Computed values

Y6AsSb5 (C2/m), (010) surface, 19.3 Å film by HISS -> calculated Eg 0.00 eV
Co2AlSi2 (P-3m1), Li substituting for Co, 1 in 12 by r2SCAN -> unit cell dimension a 3.918 Å, length of lattice vector c 4.582 Å, avg. dopant–NN distance (11 neighbors) 2.508 Å, volumetric strain based on volume per atom 1.204 %
rhombohedral titanium ruthenium antimonide (Ti2Ru3Sb2) (R3m, #160), Pb_Sb center (11-fold site), 1 of 14 replaced by HSE06 -> calculated maximum bandgap in the neighbourhood of the Fermi energy 1.029 eV, calculated energy gap between occupied and unoccupied states 0.000 eV
trigonal cobalt bismuth oxide (Co2BiO6) (P-31m, #162), (11-20) face, 4.9 Å thick by HSE06 -> maximum site-projected spin moment 1.030 Bohr magnetons